First-principles data

bare Ru(0001), surface Ru atom (bonded to H and 9 Ru; level with the adsorbate-free surface's top heavy atom; one of 3 alike) beside the adsorbed product of the step H2O → OH* + H* (H2O dissociates at a bond to H), coverage 0.99 per nm² by r²SCAN+rVV10 (remark: the product may have lower forms) => Ru-H bond distance 1.91 Å, minimum Ru–Ru bond length 2.59 Å, max. Ru-Ru bond distance 2.73 Å